Simulation summary

CuAl2-type diiron boride by r2SCAN+rVV10 -> net magnetic moment μ 1.50 μB per atom; vs measured: saturation moment per atom 1.27 μB (extrapolated to 0 K)
Mn8Co(110) (I4/mmm), slab thickness = 10.4 Å by DFT-PBEsol (remark: doubtful) -> net magnetic moment μ 0.34 μB per atom